zinc-blende SiGe, vanadium interstitial, an ordered alloy, charge +1, spin 2, about Td symmetry, nucleus: Ge with 4 Si at 2.40 to 2.46 Å and 1 V at 2.81 Å, 2.81 Å from the atom with the most spin, mean of 6 alike
functional: PBEsol on HSE06 geometries
remark: the ground state is unsure; not a gapped ground state in this method
net spin on the atom (in its Voronoi cell): 0.076 electrons

GaAs, defect pair of silicon on the arsenic site and a gallium antisite on the arsenic site, charge +1, spin 1, about Cs symmetry, nucleus: Si with 4 Ga at 2.36 to 2.45 Å, part of the defect, 4.05 Å from the atom with the most spin
functional: r²SCAN on HSE06 geometries
remark: the ground state is unsure
net spin on the atom (in its Voronoi cell): 0.005 electrons

ferroelectric orthorhombic HfO2, defect pair of magnesium on the hafnium site and magnesium on the hafnium site, charge -1, spin 1/2, about C1 symmetry, nucleus: O with 1 O at 1.33 Å, 1 Mg at 2.06 Å and 1 Hf at 2.30 Å, with the most spin
functional: r²SCAN on HSE06 geometries
remark: this charge is never the stable one; the electron may be partly the host's own
net spin on the atom (in its Voronoi cell): 0.460 electrons

monoclinic ZrO2 (P21/c), defect pair of an oxygen vacancy and lanthanum on the zirconium site, charge 0, spin 1/2, on the O site with 3 Zr at a mean 2.09 Å, about C1 symmetry, nucleus: Zr with 7 O at 2.04 to 2.29 Å, 3.46 Å from the atom with the most spin
functional: HSE06 hybrid DFT
net spin on the atom (in its Voronoi cell): 0.005 electrons
net s spin on the atom (in its PAW sphere): 0.002 electrons
net d spin on the atom (in its PAW sphere): 0.003 electrons